DFT results

With r2SCAN meta-GGA, we obtain for thortveitite-type Y$_{2}$Si$_{2}$O$_{7}$ ((001) biaxial strain, ε = -2%) a longest distance from Y to its first shell of neighbours of 2.285 Å and a strain normal to the (001) plane of 2.284 %.
With HSE06 hybrid DFT, we obtain for YP$_{5}$ (P2$_{1}$/m) (-0.8% [010] uniaxial strain) a longest distance from Y to its first shell of neighbours of 3.033 Å and a mean transverse strain of 0.198 %.
With r2SCAN meta-GGA, we obtain for YLuO$_{3}$ (Pnma) ((001) biaxial strain, ε = +1.5%) a longest distance from Y to its first shell of neighbours of 2.598 Å and a strain normal to the (001) plane of -1.225 %.
Calculations on YAlO3 (Pnma) (-0.8% biaxial strain in the (001) plane) with r2SCAN meta-GGA yield a longest distance from Y to its first shell of neighbours of 2.572 Å and a strain normal to the (001) plane of 0.572 %.
With r2SCAN meta-GGA, we obtain for YNiB$_{2}$ (Amm2) (+0.75% [100] uniaxial strain) a longest distance from Y to its first shell of neighbours of 3.144 Å and a mean transverse strain of -0.124 %.
With r2SCAN meta-GGA, we obtain for Y$_{2}$GeO$_{5}$ (Cmc2$_{1}$) ((001) biaxial strain, ε = -1%) a longest distance from Y to its first shell of neighbours of 2.480 Å and a strain normal to the (001) plane of 0.524 %.
Calculations on Y2Ag2Se3S (Cm) (at 8 GPa) with r2SCAN meta-GGA yield a longest distance from Y to its first shell of neighbours of 2.819 Å and a change in volume of -13.31 %.
With r2SCAN meta-GGA, we obtain for M'-YTaO$_{4}$ (P2/c) ((100) biaxial strain, ε = -1%) a longest distance from Y to its first shell of neighbours of 2.494 Å and a strain normal to the (100) plane of 0.665 %.